Simulation summary

formula & system & theory & remark & log10 k at 100 °C (high-pressure limit, k in cm³ molecule⁻¹ s⁻¹) & log10 k at 200 °C (high-pressure limit, k in cm³ molecule⁻¹ s⁻¹) & log10 k at 300 °C (high-pressure limit, k in cm³ molecule⁻¹ s⁻¹) & log10 k at 400 °C (high-pressure limit, k in cm³ molecule⁻¹ s⁻¹) \\
\hline
gas-phase reaction of Ru(cod)(CO)2 with SiH2Cl2 to give RuH(SiHCl2)(cod)(CO)2 & cod: 1,5-cyclooctadiene & transition-state theory with Eckart tunneling on PBE0-D3(BJ)//ωB97X-D3(BJ) & the same calculation in ωB97M-V missed its lab check on rates; overstated, as the saddle lies below the reactants; may be far slower at low pressure & -13.4 & -13.9 & -14.1 & -14.3 \\
protolytic ligand substitution of Al(CH3)2Cl(g) with HN(CH3)2(g) that produces Al(N(CH3)2)(CH3)Cl(g) and releases CH4(g) & - & transition-state theory with Eckart tunneling on ωB97M-V//ωB97X-D3(BJ) & this method missed its lab check on rates & -16.4 & -16.1 & -15.8 & -15.6 \\
WOCl4 + HBr → W(OH)BrCl4 (addition, gas phase) & - & transition-state theory with Eckart tunneling on ωB97M-V//ωB97X-D3(BJ) & not checked against measurements; may be far slower at low pressure & -26.7 & -24.0 & -22.1 & -20.8 \\
protonolysis reaction TaFI4(g) + HF(g) → TaF2I3(g) + HI(g) & - & transition-state theory with Eckart tunneling on CCSD(T)//ωB97X-D3(BJ) & the same calculation in ωB97M-V missed its lab check on rates; its basis overbinds saddles with such heavy atoms, so the barrier is probably too low & -14.3 & -14.0 & -13.8 & -13.6 \\
the gas-phase protolysis MoCl4F + HF → MoCl3F2 + HCl & - & transition-state theory with Eckart tunneling on ωB97M-V//ωB97X-D3(BJ) & this method missed its lab check on rates & -14.9 & -14.5 & -14.2 & -14.0 \\
gas-phase abstraction Ni(EtCp)2 + CH3 → Ni(cyclo[C(CHCH3)CHCHCHCH])(EtCp) + CH4 & - & transition-state theory with Eckart tunneling on PBE0-D3(BJ)//ωB97X-D3(BJ) & not checked against measurements; spin-contaminated; part of the path wasn't followed, so the barrier may be higher & -14.9 & -14.6 & -14.4 & -14.2 \\
the gas-phase ligand exchange Sc(Me-amd)Cp2 + SiH2Cl2 → ScCp2Cl + SiH2ClN(C(CH3)(NCH3))(CH3) & Me-amd: N,N'-dimethylacetamidinate & transition-state theory with Eckart tunneling on PW6B95-D3(BJ)//ωB97X-D3(BJ) & not checked against measurements & -19.0 & -18.7 & -18.4 & -18.2 \\
gas-phase abstraction Mo((CH3)3CN)2Cl2 + SiCl3 → Mo((CH3)3CN)2Cl + SiCl4 & - & transition-state theory with Eckart tunneling on PBE0-D3(BJ)//ωB97X-D3(BJ) & not checked against measurements; overstated, as the saddle lies below the reactants & -15.4 & -15.6 & -15.6 & -15.7 \\
HfCl4 + Si2Cl6 → Hf(SiCl3)Cl3 + SiCl4 (silylation, gas phase) & - & transition-state theory with Eckart tunneling on PW6B95-D3(BJ)//ωB97X-D3(BJ) & not checked against measurements & -38.3 & -33.5 & -30.2 & -27.9 \\
Pt(CH3)2(CO) + HBr → PtH(CH3)2Br(CO) (gas phase, oxidative addition) & - & transition-state theory with Eckart tunneling on PBE0-D3(BJ)//ωB97X-D3(BJ) & the same calculation in ωB97M-V missed its lab check on rates; part of the path wasn't followed, so the barrier may be higher; overstated, as the saddle lies below the reactants; may be far slower at low pressure & -9.6 & -9.8 & -10.1 & -10.5 \\
the gas-phase protolysis ZrClI3 + HI → ZrI4 + HCl & - & transition-state theory with Eckart tunneling on ωB97M-V//ωB97X-D3(BJ) & this method missed its lab check on rates & -20.0 & -18.6 & -17.7 & -17.0 \\
gas-phase reaction Ti(N(CH3)2)4 + SiH3NHSiH3 → Ti(N(SiH3)2)(N(CH3)2)3 + HN(CH3)2 & second reactant: a molecular model of an imide bridge; surface modeled: silicon nitride & transition-state theory with Eckart tunneling on ωB97M-V//ωB97X-D3(BJ) & not checked against measurements; one step's saddle wasn't found in DFT & -21.7 & -20.5 & -19.7 & -19.1 \\
the gas-phase abstraction Ru(C6H6)(chd) + Br → Ru(cyclo[CH2CHCHCHCHCH])(C6H6) + HBr & chd: 1,3-cyclohexadiene & transition-state theory with Eckart tunneling on PBE0-D3(BJ)//ωB97X-D3(BJ) & not checked against measurements; overstated, as the saddle lies below the reactants; the pair may be trapped as a complex & -9.5 & -9.5 & -9.5 & -9.6 \\
gas-phase abstraction Mo((CH3)3CN)2(N(CH3)2)2 + CH3 → Mo(CH3C(CH2)(CH3)N)((CH3)3CN)(N(CH3)2)2 + CH4 & - & transition-state theory with Eckart tunneling on ωB97M-V//ωB97X-D3(BJ) & not checked against measurements & -19.6 & -18.5 & -17.6 & -17.0 \\
protonolysis reaction RuOF4(g) + HBr(g) → RuOBrF3(g) + HF(g) & - & transition-state theory with Eckart tunneling on CCSD(T)//ωB97X-D3(BJ) & the same calculation in ωB97M-V missed its lab check on rates; part of the path wasn't followed, so the barrier may be higher; its basis overbinds saddles with such heavy atoms, so the barrier is probably too low & -18.0 & -16.9 & -16.2 & -15.6 \\
gas-phase ligand exchange Ti(N(CH3)2)4 + SiH(CH3)3 → TiH(N(CH3)2)3 + Si(CH3)3(N(CH3)2) & - & transition-state theory with Eckart tunneling on ωB97M-V//ωB97X-D3(BJ) & not checked against measurements; a lower saddle may exist & -27.2 & -25.0 & -23.5 & -22.5 \\